Simulation summary

Pt_C in diamond (carbon) (charge -2, spin 1, about C3v symmetry, nucleus: C with 4 C at 1.54 to 1.56 Å, 2.98 Å from the atom with the most spin, mean of 3 alike) was studied in DD-PBE0 on HSE06 geometries (remark: the ground state is unsure), where its ¹³C isotropic hyperfine parameter a_iso equals 5.70 MHz, its dipolar ¹³C hyperfine coupling constant T (A∥ = a_iso + 2T) equals -0.47 MHz and its Voronoi spin population of the atom equals 0.017 electrons.
Within r2SCAN on HSE06 geometries, Be_Si in 4H-silicon carbide (4H polytype, charge 0, spin 1, on the hexagonal site of Si, about Cs symmetry, nucleus: C with 4 Si at 1.89 to 1.91 Å, 3.01 Å from the atom with the most spin, mean of 2 alike) (remark: in a test radical the isotropic part was over 25% off the all-electron value) is found to have a ¹³C isotropic hyperfine parameter a_iso of 6.64 MHz and a dipolar ¹³C hyperfine coupling constant T (A∥ = a_iso + 2T) of 3.44 MHz.